First-principles data

Within HSE06 hybrid DFT, an aluminum atom occupying a hafnium lattice site neighboring a sulfur atom occupying an oxygen lattice site in monoclinic hafnium dioxide (P2<sub>1</sub>/c) (charge 0, spin 1/2, on the O site with 3 Hf at a mean 2.08 Å, about C1 symmetry, nucleus: Hf with 7 O at 2.04 to 2.27 Å, 3.53 Å from the atom with the most spin) (remark: this charge is never the stable one; the isotropic part lacks core polarization) is found to have a smallest-magnitude principal value of the ¹⁷⁷Hf hyperfine tensor of -8.12 MHz, an intermediate-magnitude principal value of the ¹⁷⁷Hf hyperfine tensor of -9.11 MHz and a ¹⁷⁷Hf A-tensor eigenvalue of largest magnitude of -9.72 MHz. Within HSE06 hybrid DFT, a lanthanum atom occupying a hafnium lattice site neighboring a titanium atom occupying a hafnium lattice site in ordered Hf<sub>0.5</sub>Zr<sub>0.5</sub>O<sub>2</sub> (Pc) (polar orthorhombic phase, Hf and Zr in alternate (001) planes, charge 0, spin 1/2, about C1 symmetry, nucleus: Hf with 7 O at 2.09 to 2.19 Å, 2.13 Å from the atom with the most spin) (remark: hardly checked against measurements for such a metal; a lower, rearranged state exists; the isotropic part lacks core polarization) is found to have a smallest-magnitude principal value of the ¹⁷⁷Hf hyperfine tensor of -16.7 MHz, an intermediate-magnitude principal value of the ¹⁷⁷Hf hyperfine tensor of -16.9 MHz and a ¹⁷⁷Hf A-tensor eigenvalue of largest magnitude of -18.4 MHz. Within HSE06 hybrid DFT, a hafnium atom occupying a lanthanum lattice site neighboring a vacancy on the oxygen sublattice in hexagonal lanthanum(III) oxide (charge -3, spin 1, on the O site with 4 La at a mean 2.39 Å, about Cs symmetry, nucleus: Hf with 3 O at 2.04 Å, part of the defect, 3.44 Å from the atom with the most spin) (remark: hardly checked against measurements for such a metal; the ground state is unsure; the isotropic part lacks core polarization) is found to have a smallest-magnitude principal value of the ¹⁷⁷Hf hyperfine tensor of -74.7 MHz, an intermediate-magnitude principal value of the ¹⁷⁷Hf hyperfine tensor of -77.1 MHz and a ¹⁷⁷Hf A-tensor eigenvalue of largest magnitude of -85.9 MHz. Hf on Al's site next to Hf on Al's site in wurtzite AlN (P63mc) (charge 0, spin 1, about Cs symmetry, nucleus: Hf with 5 N at 2.05 to 2.90 Å, part of the defect and with the most spin, mean of 2 alike) was studied in HSE06 hybrid DFT (remark: hardly checked against measurements for such a metal; the ground state is unsure; the orbital term is left out, and may be large; the isotropic part lacks core polarization), where its smallest-magnitude principal value of the ¹⁷⁷Hf hyperfine tensor equals 42.7 MHz, its intermediate-magnitude principal value of the ¹⁷⁷Hf hyperfine tensor equals 46.2 MHz and its ¹⁷⁷Hf A-tensor eigenvalue of largest magnitude equals 87.3 MHz. A lanthanum atom occupying a hafnium lattice site neighboring a vacancy on the oxygen sublattice in zircon-type hafnium orthosilicate (charge -2, spin 1/2, about Cs symmetry, nucleus: Hf with 8 O at 2.09 to 2.35 Å, 3.54 Å from the atom with the most spin) was studied in HSE06 hybrid DFT (remark: hardly checked against measurements for such a metal; the orbital term is left out, and may be large; the isotropic part lacks core polarization), where its smallest-magnitude principal value of the ¹⁷⁷Hf hyperfine tensor equals 9.88 MHz, its intermediate-magnitude principal value of the ¹⁷⁷Hf hyperfine tensor equals 10.8 MHz and its ¹⁷⁷Hf A-tensor eigenvalue of largest magnitude equals 11.0 MHz.